formula & symmetry & method & result \\
\hline
Sc12AgAl3 & P4/mmm & r2SCAN meta-GGA & resistivity–mean free path product along the worst axis 35.2 ×10⁻¹⁶ Ω m²; spin polarization of the current 5 % \\
triclinic C$_{9}$H$_{9}$CuNO$_{2}$S & P$\bar{1}$ & r²SCAN+rVV10 & compression modulus 14 GPa \\